{"compound": "strontium tin sulfide SrSnS2", "space_group": "P2_1/c", "method": "r²SCAN", "min. internuclear distance [Å]": 2.583}
{"compound": "intermetallic Cs4Au7Sn2", "space_group": "R-3m", "method": "LAK", "density of states within about 0.4 eV of the Fermi energy [states/eV per atom]": 0.259}
{"compound": "intermetallic Mg2Ag5", "space_group": "C2/m", "system": "(001) surface, 13.2 Å film", "method": "PBE", "mean nearest-neighbour distance [Å]": 2.867, "film thickness (nucleus to nucleus) [Å]": 11.92, "min. internuclear distance [Å]": 2.827}
{"compound": "TiTaCN", "space_group": "R3m", "system": "(11-20) surface, 7.7 Å film", "method": "PBEsol", "surface energy σ [J/m²]": 3.3}
{"compound": "PbAs2O6", "space_group": "P-31m", "system": "Ge substituting for As, 1 in 6", "method": "PBEsol", "substitution energy [eV]": 0.0}
{"compound": "Hf12As2S19Se3", "space_group": "P1", "system": "close pair", "method": "r²SCAN+D3(BJ)", "pair association energy (negative favors association) [eV]": -1.147}
{"compound": "Sc2Se2Te", "space_group": "R3m", "system": "under -1% of biaxial strain in the (0001) plane", "method": "PBE+D3(BJ)", "lattice constant a [Å]": 3.841, "unit-cell parameter c [Å]": 28.53}
{"compound": "Hf3Sb", "space_group": "P63/mmc", "system": "Bi substituting for Sb, 1 in 6", "method": "PBE", "substitution energy [eV]": 0.9}